{"compound": "weberite-type Na₂Te₂O₇", "method": "r²SCAN", "total magnetic moment per atom [Bohr magnetons per atom]": 0.0}
{"compound": "LaRu₂Si₂", "space_group": "I4/mmm", "system": "no spin", "method": "r²SCAN", "E_form [eV per atom]": -0.9}
{"compound": "AgAsF₆ (silver hexafluoroarsenate)", "space_group": "Fm3̄m", "system": "(320) face", "method": "r²SCAN", "surface energy [J/m²]": 0.2}
{"compound": "chalcopyrite copper aluminum diselenide", "space_group": "I4̄2d", "method": "r²SCAN+rVV10", "elastic shear modulus [GPa]": 31, "tensile modulus [GPa]": 82}
{"compound": "Sr2Al2SiO7", "space_group": "Cmm2", "method": "r²SCAN", "ρ [g/cc]": 3.78, "signed distance to the hull of all other phases (positive above) [meV atom⁻¹]": 22, "cohesive energy [eV per atom]": 6.25}
{"compound": "Cr₃PdN", "space_group": "P4̄m2", "method": "r²SCAN", "ρ [g/cc]": 7.31, "signed distance to the hull of all other phases (positive above) [meV atom⁻¹]": 24, "cohesive energy [eV per atom]": 4.25, "D(EF) [per eV per atom]": 0.58}
{"compound": "NaLiFe₂Sn₄O₁₂", "space_group": "C2", "method": "r²SCAN+U", "site magnetic moment (max.) [Bohr magnetons]": 4.00, "magnetisation μ0M [T]": 0.00, "energy of the lowest non-ferromagnetic order relative to the ferromagnetic state [meV per magnetic atom]": -6}
{"compound": "delafossite AgScO₂", "method": "r²SCAN", "elastic shear modulus [GPa]": 39.8, "tensile modulus [GPa]": 109}
{"compound": "Ca₃MgTe₄", "space_group": "R3̄m", "system": "(011̄5) face", "method": "r²SCAN", "surface energy [J/m²]": 0.4}
{"compound": "MnCo₂Ga₄", "space_group": "R3̄m", "system": "(112̄0) face", "method": "r²SCAN", "electron work function [eV]": 4.7}
{"compound": "BaZn(CO₃)₂", "space_group": "R3̄", "method": "HSE06", "calculated minimum direct energy gap [eV]": 5.81}
{"compound": "WZ indium phosphide", "measured": "InP (cubic, F-43m): formation enthalpy -85 kJ/mol, or -0.44 eV/atom", "method": "r²SCAN", "E_form [eV per atom]": -0.4}
{"compound": "Sr3B2S6", "space_group": "C2/c", "method": "r²SCAN+rVV10", "E_form [eV per atom]": -1.6}
{"compound": "Cs₂LiBr₃", "space_group": "Cmcm", "method": "r²SCAN+rVV10", "ρ [g/cc]": 4.01, "signed distance to the hull of all other phases (positive above) [meV atom⁻¹]": 5, "cohesive energy [eV per atom]": 3.22}
{"compound": "AcAlO₃", "space_group": "Pm3̄m", "method": "TASK", "calculated offset of the lowest direct gap above the band gap from the TASK meta-GGA [eV]": 0.00}
{"compound": "PtIrO₄", "space_group": "Cmmm", "method": "r²SCAN", "remark": "the magnetic order is undecided", "total magnetic moment per atom [Bohr magnetons per atom]": 0.0}
{"compound": "Ni₂B (dinickel boride)", "space_group": "I4/mcm", "measured": "density 7.9 g/cm³ (298 K)", "method": "r²SCAN", "ρ [g/cc]": 8.32, "signed distance to the hull of all other phases (positive above) [meV atom⁻¹]": -21, "cohesive energy [eV per atom]": 5.43, "D(EF) [per eV per atom]": 0.57}
{"compound": "InSb₂Se₃", "space_group": "C2/m", "method": "r²SCAN+rVV10", "E_form [eV per atom]": -0.3}
{"compound": "YInSe₃", "space_group": "R3m", "method": "a photovoltaic cell's simulation (drift-diffusion, with HSE06's gap and AMSET on r²SCAN's bands)", "light-to-electricity conversion efficiency under the lamp [%]": 14.1, "FF (lamp illumination) [%]": 69, "Isc per watt of incident lamp light [mA/W]": 431, "open-circuit photovoltage under lamp light [V]": 0.48}
{"compound": "pseudobrookite Sc₂TiO₅", "method": "AFQMC on the volume (with the RPA's size correction)", "AFQMC atomic volume [Å³/atom]": 12.43, "volume correction ΔV/V from AFQMC [%]": -0.5, "AFQMC bulk modulus [GPa]": 166}
{"compound": "YPt₂B", "space_group": "P6₂22", "system": "(112̄2) face", "method": "r²SCAN", "surface energy [J/m²]": 1.8}
{"compound": "Cu₄MnSe₄", "space_group": "R3̄m", "method": "r²SCAN", "remark": "the magnetic order is undecided", "total magnetic moment per atom [Bohr magnetons per atom]": 0.5}
{"compound": "Ba₃Sr₃Bi₂N₂", "space_group": "P6₃/mmc", "method": "HSE06", "calculated minimum direct energy gap [eV]": 1.31, "ρ [g/cc]": 5.96, "signed distance to the hull of all other phases (positive above) [meV atom⁻¹]": 11}
{"compound": "wurtzite lithium bromide", "method": "r²SCAN+rVV10", "electron effective mass in the lightest direction [m_e]": 0.41, "effective electron mass mn* in the direction of largest mass [m_e]": 0.42, "splitting between the lowest and next conduction bands at the conduction band minimum [eV]": 2.05, "minimum energy separation to the next conduction band for states near the CBM [eV]": 1.92, "energy of the lowest opposite-spin conduction state above the conduction band minimum [eV]": 0.00, "lowest hole effective mass in any crystal direction [m_e]": 1.04}
{"compound": "SbB₃O₆", "space_group": "C2", "method": "HSE06", "calculated Eg [eV]": 5.2}
{"compound": "NaYS₂ (sodium yttrium sulfide)", "space_group": "R3̄m", "method": "the RPA on formation and cohesion (on r²SCAN's orbitals)", "RPA atomization energy per atom [eV per atom]": 4.87, "E_f (RPA) [eV per atom]": -2.179}
{"compound": "CdAl₄As₄S", "space_group": "I4̄", "method": "r²SCAN", "E_form [eV per atom]": -0.6}
{"compound": "Fe₅SiO₈", "space_group": "R3m", "method": "r²SCAN+U", "average volume per atom [Å³/atom]": 10}
{"compound": "InOF (indium oxyfluoride)", "space_group": "Fddd", "system": "(100) face", "method": "r²SCAN", "surface energy [J/m²]": 1.1}
{"compound": "MnGa₂F₆", "space_group": "Pnma", "method": "the RPA on the spins' coupling (on r²SCAN+U's orbitals)", "remark": "too small to rank the orders", "RPA energy gain of ferromagnetic over antiparallel alignment [meV per magnetic atom]": -2}
{"compound": "Mg₃FeO₄", "space_group": "C2/m", "method": "r²SCAN+U", "average voltage vs. Li down to 1.5 V [V]": 1.71, "capacity for lithium uptake on discharge to 1.5 V [mAh/g]": 174, "relative volume change upon reaction with lithium down to 1.5 V [%]": 15, "theoretical Fe redox share of the capacity, assuming full reduction [%]": 100}
{"compound": "Mn₂CoGe", "space_group": "Imm2", "system": "(010) face", "method": "r²SCAN", "surface energy [J/m²]": 1.5}